crystal  symmetry  functional  crystallographic density D_x [g cm⁻³]
cubic Cu₃B₇O₁₃Cl boracite  -  r²SCAN  3.99
La₂Pd₂GeBi  P-6m2, hexagonal  r²SCAN  8.48